DFT results

Within r2SCAN, SrCu$_{3}$InSe$_{4}$ (space group Ama2, No. 40) is found to have an electron band mass of 0.17 m_0.

CdSc$_{2}$Zr (space group P4/mmm, No. 123) (+2.25% biaxial strain in the (001) plane) was studied in rSCAN, where its density of states within about 0.2 eV of the Fermi energy equals 0.914 states/eV per atom and its ⟨v$_{F}$⟩ equals 2.535 10⁵ m/s.

LaRhSi2 (space group Cmcm) was studied in PBEsol, where its formation enthalpy equals -1.0 eV/atom.

MoGeO$_{2}$ (space group P3m1, No. 156) was studied in PBEsol+DMFT, where its largest local d moment surviving at long times in the paramagnet equals 0.147 μ_B, its maximum equal-time d-shell moment equals 1.641 μ_B and its quasiparticle mass renormalization equals 1.128.

Within HSE06, Ta3Nb2C5 (space group Immm) is found to have a density of states within about 0.2 eV of the Fermi energy of 0.278 states/eV per atom.

Within r2SCAN, ordered Pt$_{3}$Al$_{0.5}$In$_{0.5}$ (space group P4/mmm, No. 123) (P4/mmm order with 33% unlike pairs) is found to have an average volume per atom of 15 Å³ per atom.

Within PBEsol, Mn$_{2}$Al (space group I4/mmm, No. 139) (-1% biaxial strain in the (110) plane) is found to have a computed electronic band gap of 0.0 eV.

Within PET-MAD-S 1.6 (machine-learned potential), BeCd$_{5}$Te$_{6}$ (space group P3m1, No. 156) (+2.4% biaxial strain in the (11-20) plane) is found to have an average volume per atom of 34 Å³ per atom.